P substituting for S in Ni2SeS (P3m1) (1 in 9) was studied in MACE-MPA-0 (machine-learned potential), where its substitution energy E_sub equals -0.41 eV.
Within DFT (PBE), selenium incorporated on the antimony sublattice (SeSb) in zinc-blende gallium antimonide (No. 216) (1 in 16) is found to have a substitution energy E_sub of -0.10 eV.